Compound  Symmetry  Case  Functional  Remark  Result
ScInN2 (scandium indium nitride)  Pmmn, #59  under uniaxial strain of -3% in the [001] direction, other dimensions fixed  PET-OMAD-S (machine-learned potential)  -  E_strain 12.01 meV per atom; tension-positive uniaxial stress -11.23 GPa
B4PAs2Sb  R3m  +1% biaxial strain in the (11-20) plane, other dimensions held  DFT (r2SCAN)  without LO-TO splitting  ω_max(Γ) 760 cm⁻¹
Ge5C  I-4m2, #119  -  DFT (PBEsol)  -  c-axis resistivity scaling figure of merit (ρ0λ) 85.26 10⁻¹⁶ Ω m²
MoSi5C6  P3m1, #156  -  GFN1-xTB (tight binding)  without LO-TO splitting  ω_max(Γ) 784 cm⁻¹